Simulation summary

Compound & Space group & System & Method & Result \\
\hline
Cu(O2)F3 & P2/m & (10-2) surface, ending in half a plane of Cu over OF & r2SCAN+rVV10 & energy of filled surface states above the top of the valence band 0.11 eV; scalar surface stress ½ Tr f (positive if tensile) 0.1 N/m \\
trigonal LaInTeO$_{6}$(0001) surface & P312 & terminated by a half-occupied layer of La over 3 O, from the bulk band edges & r2SCAN meta-GGA & EA 1.76 eV \\
orthorhombic BiInS$_{3}$ & Pnma & substitutional vanadium impurity at the indium site & r2SCAN+rVV10 with HSE06 band edges & 300 K emission peak width (FWHM) for capture of a CBM electron by the +1 charge state 0.48 eV \\
α-triphosphorus pentanitride(100) surface & C2/c & terminated by PN$_{2}$ over PN, PN$_{2}$ and N, from the bulk band edges & r2SCAN meta-GGA & EA 2.56 eV \\